Simulation summary

Hf2ZrSe3Te3 (P31m, no. 157)
functional: rVV10
energy of formation: -1.0 eV/atom

ordered Al0.5In0.5N (P-4m2, no. 115), +3% [100] uniaxial strain
functional: DFT-PBEsol
remark: without LO-TO splitting
top optical phonon: 624 cm-1

PtIrAl2 (I-4m2, no. 119)
functional: DFT-PBEsol
bulk modulus: 216 GPa

NbAu6Ga (P4/mmm)
functional: BEEF-vdW
volume: 18 Å³/atom

KHBr2 (I4/mcm, no. 140)
functional: LAK
energy of formation: -1.3 eV/atom

Ge2Pb5C (Pmm2, no. 25)
functional: DFT-r2SCAN
energy of formation: 0.4 eV/atom

CsBe4P3 (P4/mmm), at 8 GPa
functional: DFT-HSE06
calculated smallest direct gap: 1.280 eV

lithium zinc phosphide (LiZnP) (P4/nmm, no. 129)
functional: LDA (VWN)
calculated band gap: 0.9 eV
lab value: LiZnP (half-Heusler, F-43m): band gap 2.04 eV

WNi3 (Pm-3m, no. 221)
functional: OFR2
density of states within about 0.2 eV of the Fermi level: 1.350 states/eV per atom
mean Fermi velocity: 1.871 10⁵ m/s
spin polarisation near the Fermi level: 51.64 %
largest spin moment on one atom: 0.711 μB

Pb2Zn2S3Se (R3m, no. 160)
functional: DFT-HSE06
mean electron mass: 0.83 m_e

ScPtZn (I4mm)
functional: SCAN
remark: doubtful: it includes the strain energy of another functional's geometry
energy of formation: -1.0 eV/atom

SnPbGe2CSi3 (Pm, no. 6)
functional: DFT-HSE06
calculated band gap: 0.0 eV

Hf2Ta3VC6 (P3m1, no. 156)
functional: DFT-PBEsol
elastic constant C33: 544.0 GPa
elastic constant C44: 244.1 GPa
Poisson's ratio (Hill average): 0.212
longitudinal speed of sound in a polycrystal: 6.785 km/s
transverse speed of sound in a polycrystal: 4.102 km/s
elastic Debye temperature: 607.4 K

Be2Cu (Fd-3m)
functional: DFT (LDA)
density of states within about 0.2 eV of the Fermi level: 0.147 states/eV per atom

Al5N2PAs2 (R3m, no. 160)
functional: DFT-r2SCAN
remark: without LO-TO splitting
top optical phonon: 724 cm-1

ReAlSn (P4/nmm, no. 129)
functional: LAK
remark: doubtful: it includes the strain energy of another functional's geometry
energy of formation: 0.1 eV/atom

Cd3Hg2S4Te (Imm2, no. 44)
functional: DFT-r2SCAN
remark: without LO-TO splitting
top optical phonon: 268 cm-1

Hf2SnSSe5 (Cm, no. 8)
functional: r2SCANh
calculated band gap: 0.8 eV

CuHg2ScSe4 (I-4, no. 82)
functional: DFT-PBEsol
bulk modulus: 58 GPa

PdS2Cl2 (C2/m)
functional: PET-OMAD-S+D3(BJ) (machine-learned potential)
highest zone-centre vibration of the computed cell: 453.0 cm⁻¹

K2NaAg3Sb2 (R-3m, no. 166)
functional: DFT-PBEsol
remark: without LO-TO splitting
top optical phonon: 206 cm-1

rubidium hexachlorotellurate(IV) (Rb2TeCl6) (I4/m, no. 87)
functional: DFT-PBEsol
bulk modulus: 11 GPa

HfNb2Si2C5 (R3m, no. 160)
functional: DFT-r2SCAN
volume: 13 Å³/atom

La3FeSn (P4mm, no. 99)
functional: DFT-HSE06
volume: 29 Å³/atom